formula, space group, case, functional, remark, result
bare Rh(111), -, "C atom (in C8H10O2Ru; bonded to 3 C and Ru; one of 2 alike) of the adsorbed product of the step Ru(dmbd)(CO)3 → Ru(dmbd)(CO)2* + CO* (dmbd = 2,3-dimethylbutadiene), coverage 1.01 per nm²", r2SCAN on r2SCAN+rVV10 geometries, the product may have lower forms, Bader charge of C (ground state) -0.10 e; range of the initial-state C 1s shifts over the like atoms (highest less lowest) 0.10 eV
ferroelectric Pca2_1 Hf0.5Zr0.5O2(001) film sandwiched between Mo(110) electrodes under short-circuit conditions, -, "8 cation planes thick, ordered alloy, bcc Mo strained to fit the film, abrupt single-domain model, polarization counted from cubic fluorite, polarized from bottom to top, with one O vacancy between cation planes 5 and 6 from the bottom, on a site that is threefold in the bulk, one per 79 Å², neutral cell, planes counted from the interface that the polarization points away from", r2SCAN+rVV10, not checked against measurements; the defect is spread over several sites, mean cation Bader charge in cation plane 1 2.41 e; mean cation Bader charge in cation plane 2 2.67 e; mean cation Bader charge in cation plane 3 2.67 e; mean cation Bader charge in cation plane 4 2.67 e; mean cation Bader charge in cation plane 5 2.67 e; mean cation Bader charge in cation plane 6 2.66 e
Yb on the Al site at the 180° domain boundary on the (10-10) plane in wurtzite AlN, -, "zigzag inversion domain wall IDB*, defect charge 0, one defect in every 93 Å² of wall plane, wall held planar throughout its motion", LDA on r2SCAN+rVV10 geometries, not checked against measurements, barrier for the wall to step through the defect (easier direction) 3.055 eV; barrier for the wall to step through the defect (harder direction) 3.175 eV; highest overall climb for the wall to pass the defect (easier direction) 3.122 eV; highest overall climb for the wall to pass the defect (harder direction) 3.175 eV; barrier for the same area of wall without the defect 2.976 eV
polar orthorhombic (Pca21) ZrO2 with Ge on 6.25% of the cation sites, -, "(001) thin film, in-plane biaxial strain -2%, one Zr30Ge2O64 quasirandom supercell, homogeneous ferroelectric switching along the Pbcm path in which O²⁻ penetrates the cation planes", DFT-r2SCAN, the same calculation in r2SCAN+rVV10 missed its lab check; real films switch at far lower fields, intrinsic coercive field from the path's steepest slope (forward) 14.7 MV/cm; intrinsic coercive field from the path's steepest slope (backward) 14.9 MV/cm
reaction NH* + O* → OH* + N* on Si-terminated CoSi2(111), -, -, harmonic transition-state theory on RPBE//rev-vdW-DF2, the surface itself rearranges, "log10 of the backward rate constant in s⁻¹ (300 °C, per site at unit coverages) 12.3"
VO3F²⁻ ion in water solution, -, "tetrahedral coordination, spin singlet", ωB97M-V/SMD//B3LYP-D4 with no outer waters, -, HOMO energy -9.212 eV; LUMO energy (may be a diffuse state) 1.019 eV; continuum solvation energy -951.3 kJ/mol; dipole moment (about the center of mass) 2.96 D
the gas-phase reaction GeH3(OMe) → GeH3 + OMe, -, -, a collision-limit estimate on PBE0-D3(BJ), not checked against measurements, log10 of an upper bound on the high-pressure rate constant in s⁻¹ (200 °C) -19.5; log10 of an upper bound on the high-pressure rate constant in s⁻¹ (300 °C) -13.0; log10 of an upper bound on the high-pressure rate constant in s⁻¹ (400 °C) -8.4
"(2×1) Si(100) with Cl on every dimer atom, one each", -, "etch step (*Si)GeCl3 + HCl(g) → *SiH + GeCl4(g) (HCl breaking the last Ge-Si back bond; once the site has reacted with 2 Cl2; Ge in place of the reacting Si atom), cell area 1.18 nm²", r2SCAN+rVV10, includes the strain of a crowded layer, zero-point correction to the activation barrier (from an intermediate) -0.02 eV; zero-point correction to the transition-state energy (relative to the separated reactants) -0.02 eV; zero-point correction to the adsorption energy before reaction 0.03 eV; zero-point correction to the reaction energy (from the separated reactants to the separated products) 0.06 eV
4H-SiC slab with SiO2-covered polar surfaces, -, O atom (bonded to 1 H at 0.97 Å and 1 Si at 1.65 Å with an angle of 112°; bonded to the added H; 3.1 Å into the amorphous SiO2 from the interface at the Si face (0001) of 4H-SiC) at interstitial H (charge +1; 3.8 Å into the amorphous SiO2 from the interface at the Si face (0001) of 4H-SiC) in a stack, r2SCAN ΔSCF on HSE06 geometries, atoms' shifts narrowly missed their lab check; one small model of the interface; a bond of the stack has broken, core-level O 1s binding-energy shift (relative to the mean line inside the amorphous SiO2 without the defect) 1.53 eV
biaxially strained (−1.5%) clean Si(001)-(2×1), -, "reaction As (adatom) + Si (top layer) → As (top layer) + Si (adatom) (an adatom's exchange into the top layer), surface supercell of 2.29 nm²", rev-vdW-DF2//r2SCAN+rVV10, not checked against measurements, activation barrier 0.88 eV; reverse barrier 0.90 eV
electron-impact ion-pair formation from gas-phase SnCl2(NH2) giving SnCl(NH2)⁺ and Cl⁻, -, -, PBE0-D3(BJ)//ωB97X-D3(BJ), not checked against measurements, thermochemical threshold energy at 0 K 7.45 eV
*RhCl(PF3)2 + *AlCl2 → *Rh(PF3)2 + *AlCl3 on the mixed Al/Rh-terminated RhAl(110) surface, -, -, harmonic transition-state theory on r2SCAN+rVV10//rev-vdW-DF2, the same calculation in rev-vdW-DF2 missed its lab check on barriers, "log10 of the backward rate constant in s⁻¹ (300 °C, per site at unit coverages) 7.2"
tetragonal Nb3Si, "I-4, tetragonal", after r2SCAN structural relaxation, r2SCAN + SOC, -, "product ρλ of resistivity and mean free path (constant mean free path, along a) 30.8 ×10⁻¹⁶ Ω m²; product ρλ of resistivity and mean free path (constant mean free path, along c) 45.5 ×10⁻¹⁶ Ω m²; product ρλ of resistivity and mean free path (constant mean free path, from the conductivity's mean over directions) 34.5 ×10⁻¹⁶ Ω m²"
amorphous In-Ga-Zn-O (In:Ga:Zn = 1:1:2), -, "Zn atom (bonded to 4 O at 1.92 to 2.07 Å), undefected host, quenched structure no. 5", HSE06 on r2SCAN geometries, such values missed their lab check; a learned potential made the glass, quadrupole coupling C_Q of ⁶⁷Zn -21.4 MHz
RuAl(110) with 4.0 Cl per nm² on the terrace, -, "etch step *AlCl2 + *Cl → AlCl3(g) (the Al is an adatom, and takes Cl from the terrace), cell area 1.00 nm²", r2SCAN+rVV10, not checked against measurements; r2SCAN+rVV10's magnetism here may be an artefact, desorption energy of the gaseous product 2.37 eV; desorption energy of the gaseous product (from its lowest adsorbed form found) 2.59 eV
amorphous ternary oxide containing gallium and zinc in a mole ratio of 1 to 2, -, "O vacancy (charge +1; the missing O was bonded to 2 Ga and 1 Zn; nearest metals Ga at 1.7 Å, Zn at 1.9 Å, Zn at 2.5 Å, Ga at 3.2 Å and Zn at 3.6 Å)", HSE06 on r2SCAN geometries, not checked against measurements; a learned potential made the glass; this form is never the stable one in HSE06, "standard deviation of the whole ESR pattern from In, Ga and H hyperfine splittings 56.6 mT; standard deviation of the whole ESR pattern from In, Ga and H hyperfine splittings (without the nucleus that adds most) 1.5 mT; participation ratio of the spin (as a share of a cell of about 160 atoms) 0.044"
reactant adduct in the vapor-phase protolysis step RuOF4 + N2H4 → RuO(NH2NH)F3 + HF, -, multiplicity = 1, ωB97X-D3(BJ), spin-contaminated, entropy at 298 K and 1 bar relative to the separated reactants -149.7 J/(mol K); total Hirshfeld charge on the first reactant's atoms -0.22 e
a-SiO2 (4.1 Si-CH3/nm²), -, "reaction HfCp(NMe2)3 → Hf(C5H5)(NMe2)2* + NMe2* (opening one of the surface's Si-O bonds; HfCp(NMe2)3 = (cyclopentadienyl)tris(dimethylamido)hafnium), 1.45 nm² supercell, gas pressure 10 Pa", transition-state theory on ωB97M-V//r2SCAN+rVV10, "r2SCAN+rVV10 missed its lab check on sticking probabilities; an unconfirmed saddle; may include the release of crowding strain; one patch of a glass that a learned potential made; the product can fall back, so it assumes a further step that takes 1 s; the slab may have a lower form; with estimated vibrations", "log10 of the net rate per site in s⁻¹, ignoring competing reactions (150 °C) -9.6; log10 of the net rate per site in s⁻¹, ignoring competing reactions (250 °C) -10.8; log10 of the net rate per site in s⁻¹, ignoring competing reactions (350 °C) -11.6; log10 of the net rate per site in s⁻¹, ignoring competing reactions (450 °C) -12.2"
a-InGaZnO4 model prepared by cooling at 3 K/ps, -, "Zn atom (bonded to 4 O; 3.53 Å from the defect) at interstitial H (charge +1; as a hydroxyl; nearest metals In at 2.6 Å, Zn at 2.6 Å, In at 2.6 Å, Ga at 2.7 Å and Zn at 2.9 Å)", LAK on r2SCAN geometries, such values missed their lab check; a learned potential made the glass; includes a lasting rearrangement of the glass, quadrupole coupling C_Q of ⁶⁷Zn 13.8 MHz
gas-phase dissociative ionization e⁻ + Me2NNH2 → CH3NNH2 + CH3⁺ + 2 e⁻, -, "parent molecule: 1,1-dimethylhydrazine", r2SCAN-D4//ωB97X-D3(BJ), -, thermochemical threshold energy at 0 K 12.45 eV
orthorhombic NiSi, "Pnma, orthorhombic", "unsupported (010) film with a thickness of 0.83 nm, made, 5 monolayers, 300 K, transport along [100], projected onto atomic spheres", DFT-r2SCAN, -, "share of the ballistic conductance (layer 1 from the top, Ni/Si) 24.4 %; share of the ballistic conductance (layer 2 from the top, Ni/Si) 17.0 %; share of the ballistic conductance (layer 3 from the top, Ni/Si) 17.1 %; share of the ballistic conductance (layer 4 from the top, Ni/Si) 17.0 %; share of the ballistic conductance (layer 5 from the top, Ni/Si) 24.5 %"
RuCpEt(CO)2 adsorbed on amorphous Al2O3 with 7.2 OH per nm², -, "undissociated, 0.90 molecules/nm²", r2SCAN+rVV10, "not checked against measurements; one small patch, and a learned potential made the glass; the surface is metastable, as it has a lower form", adsorption energy (negative if bound) -1.01 eV
"magnesium and titanium co-doped AlN, rocksalt phase, at 12.5% and 12.5% of the cation sites, respectively", -, "zero stress, one Al36Mg6Ti6N48 special quasirandom structure (SQS)", r2SCAN+rVV10, -, volume per cation site 17.20 Å³
gas-phase DEA pathway of ZrH3(SH) with ZrH3⁻ as the ionic fragment and SH as the neutral fragment, -, -, PBE0-D3(BJ)//ωB97X-D3(BJ), not checked against measurements; a ground state's spin is unsure, thermochemical threshold energy at 0 K 3.21 eV
gas-phase silylation NiCp2 + SiH4 → Ni(SiH3)Cp + CpH, -, -, transition-state theory with Eckart tunneling on PBE0-D3(BJ)//ωB97X-D3(BJ), not checked against measurements, "log10 of the rate constant in cm³ molecule⁻¹ s⁻¹ (100 °C, high-pressure limit) -32.5; log10 of the rate constant in cm³ molecule⁻¹ s⁻¹ (200 °C, high-pressure limit) -28.2; log10 of the rate constant in cm³ molecule⁻¹ s⁻¹ (300 °C, high-pressure limit) -25.4; log10 of the rate constant in cm³ molecule⁻¹ s⁻¹ (400 °C, high-pressure limit) -23.3"
hexagonal Si3N4, "P63/m, hexagonal", "structure type: β-Si3N4, biaxial loading, ε_xx = ε_yy > 0, σ_zz = 0, z ⊥ (0001)", DFT-r2SCAN, -, mean in-plane true stress (at 0.8% biaxial strain) 4.66 GPa; mean in-plane true stress (at 2% biaxial strain) 11.3 GPa; mean in-plane true stress (at 4% biaxial strain) 21.4 GPa; mean in-plane true stress (at 6% biaxial strain) 29.9 GPa; mean in-plane true stress (at 8% biaxial strain) 36.8 GPa; mean in-plane true stress (at 10% biaxial strain) 41.9 GPa
the gas-phase reaction SbEt2 → SbEt + Et, -, -, a collision-limit estimate on CCSD(T)//PBE0-D3(BJ), not checked against measurements, log10 of an upper bound on the high-pressure rate constant in s⁻¹ (200 °C) -3.5; log10 of an upper bound on the high-pressure rate constant in s⁻¹ (300 °C) 0.6; log10 of an upper bound on the high-pressure rate constant in s⁻¹ (400 °C) 3.4
otherwise H-saturated Ge(110) surface, -, "band of the bend of GeH bonded to three Ge (2 modes per cell) at the reacting site after the step SiH3* → SiH* + H2(g) (at two bonded surface atoms (Ge-SiH3 and Ge-H)), simulation cell of 1.4 nm²", r2SCAN+rVV10, the product may have lower forms, harmonic wavenumber of the band's lowest mode 555 cm-1; harmonic wavenumber of the band's highest mode 586 cm-1
bare Ru(10-10), -, "reaction BuSH → C4H9S* + H* (by C-H scission; BuSH = butanethiol), 0.92 nm² cell, gas at 10 Pa", transition-state theory on r2SCAN+rVV10, this method missed its lab check on sticking probabilities; assumes that the H is carried off; its electronic state is in doubt; r2SCAN+rVV10's magnetism here may be an artefact; with estimated vibrations, "log10 of the net rate per site in s⁻¹, ignoring competing reactions (150 °C) 4.4; log10 of the net rate per site in s⁻¹, ignoring competing reactions (250 °C) 4.4; log10 of the net rate per site in s⁻¹, ignoring competing reactions (350 °C) 4.3; log10 of the net rate per site in s⁻¹, ignoring competing reactions (450 °C) 4.3"
splitting of chemisorbed Ni(CH2CHCH2)2 into adsorbed Ni(CH2CHCH2)(CH2CHCH) and a hydrogen adatom on Si-terminated NiSi2(111), -, -, harmonic transition-state theory on rev-vdW-DF2, this method missed its lab check on barriers, "log10 of the forward rate constant in s⁻¹ (200 °C) 0.5; log10 of the forward rate constant in s⁻¹ (300 °C) 2.6; log10 of the forward rate constant in s⁻¹ (400 °C) 4.2; log10 of the backward rate constant in s⁻¹ (300 °C, per site at unit coverages) 3.5; log10 of the reaction probability per collision from the gas (300 °C) 0.0"
gas-phase dissociative ionization e⁻ + C3H8 → iPr + H⁺ + 2 e⁻, -, parent molecule: propane, CCSD(T)//ωB97X-D3(BJ), -, thermochemical threshold energy at 0 K 17.76 eV
"TiO2:Ga (rutile, 4 Ga_Ti + 2 V_O in 8 f.u.)", -, "minimum-energy configuration among those examined, no residual stress, sp. gr. P1, rutile parent-cell axes (a ≤ b)", DFT-PBEsol, not checked against measurements; the rutile cell is probably only metastable; undoped rutile TiO2 comes out much too soft; includes local shifts around the defects, mean polar displacement of Ti along a 0.060 Å; mean polar displacement of Ti along b 0.069 Å; mean polar displacement of Ti along c 0.082 Å; ionic polarization from formal charges 9.6 μC/cm²